crystal  symmetry  system  functional  remark  result
Ba₂LiAgHfS₅  P-1, #2  -  PBE0  doubtful: it includes the strain energy of another functional's geometry  energy of mixing from Ba2Li2HfS5 and Ba2Ag2HfS5 in the C2/m structure -2.838 meV/atom
TaNbWMo  P4mm, #99  (110) face, film thickness 6.8 Å  TM  -  density of states within about 0.2 eV of the Fermi level 1.053 states/eV per atom
Ba₃NiO₄  R-3c, #167  copper dopant on a nickel site (CuNi), 1/4 substitution  r2SCAN+rVV10  doubtful: the run may have ended in a false, metastable or unconverged electronic or spin state  theoretical widest gap near the Fermi level 1.147 eV; theoretical gap between filled and empty levels 0.000 eV
MgTi4O8  F-43m  (001) surface, 4.2 Å film  PBEsol+DMFT  -  theoretical band gap 0.00 eV
Pt₅NiCu₆  Immm, #71  (001) face, film thickness 5.7 Å  PBEsol+SOC  -  work function 5.30 eV
GaAlSTeSe  P1, #1  -  DFT (LDA)  doubtful: it includes the strain energy of another functional's geometry  energy of mixing from GaAlSSe2 and GaAlSTe2 in the Cc structure 8.373 meV/atom
MgZn₂P₂  P-3m1, #164  -  HISS  -  theoretical smallest direct gap 2.395 eV
Cs₂TeCl₄Br₂  I4/mmm, #139  (100) face, film thickness 11.3 Å  HSEsol  -  electron affinity 3.59 eV
PtNi5Al6  Pmmm  neutral Pt-on-Al antisite (next to 6 Al, 6 Ni and 2 Pt), 24-atom cell  DFT-PBEsol  -  density of states within about 0.4 eV of the Fermi level 0.470 states/eV per atom
germanium diarsenide  Pbam, #55  -  PET-OMat-S+D3(BJ) (machine-learned potential)  -  volume 22.6 Å³ per atom
HfZrCN  I-4m2  P substituting for C, 1 in 8  mBEEF  -  density of states within about 0.4 eV of the Fermi level 0.246 states/eV per atom
Co₂Ag₃Cu  P3m1, #156  -  DFT-HSE06  -  density of states within about 0.2 eV of the Fermi level 0.377 states/eV per atom; spin polarisation near the Fermi level -38.75 %; largest spin moment on one atom 2.174 μB